## CdGeN2 (Pna21)
HSE06 hybrid DFT results
average volume per atom: 13.1 Å^3/atom